Calculated properties

OH-terminated amorphous HfO2 (6.7 OH nm⁻²), reaction GaCl3 → GaCl2* + Cl* at a full inhibitor layer of aniline (bound by aniline + OH* → C6H6N* + H2O; 4.2 per nm²), less one molecule per cell,, supercell area 1.19 nm², p_gas = 10 Pa by transition-state theory on HSE06-D3(BJ)//r2SCAN+rVV10 (remark: not checked against measurements; one patch of a glass that a learned potential made; with estimated vibrations) → lg(k/s⁻¹) for the reaction starting from the adsorbed state, 250 °C 8.3